Compound  Symmetry  Functional  Remark  E_f [eV/atom]
SnPt2Se6  P-3m1  SCAN  doubtful: it includes the strain energy of another functional's geometry  -0.45
Zr2NiP  P21/m  DFT-LDA  doubtful: it includes the strain energy of another functional's geometry  -1.06